Calculated properties

Compound	System	Method	Remark	Standard Gibbs free energy change at 25 °C [kJ/mol]
aqueous conversion of [CoBr2(H2O)4] (octahedral, quartet) to [CoBr2(H2O)2] (tetrahedral, quartet)	reaction balanced with liquid water	LC-ωPBE-D3(BJ)/SMD//B3LYP-D4 with no outer waters	not checked against measurements	-11.7